Computed values

crystal; space group; theory; B_0 [GPa]
Tl2MnCl4; I4/mmm; r²SCAN+rVV10; 31
tetragonal PbCu2FeTe4; I-42m; r2SCAN; 46